Simulation summary

## Ga$_3$AsSb$_2$ (space group Cm, monoclinic), Cm order
PET-MAD-S 1.6 (machine-learned potential) results
total energy with respect to the Imm2-ordered phase: 0.000 meV/atom

## Al$_2$GaP$_3$ (space group Cm, monoclinic)
GFN1-xTB (tight binding) results
total energy with respect to the Imm2-ordered phase: 1.885 meV/atom